r²SCAN predicts that BeZnSi2As4 (I-4) has a hole polaron effective mass of 0.40 m_0.

r²SCAN with HSE06 band edges predicts that Ca on Na's site in NaCaSiO3(OH) (P21) has a (+1/-1) defect level above the top of the valence band of 4.71 eV and a (+1/-1) defect level below the bottom of the conduction band of 1.58 eV.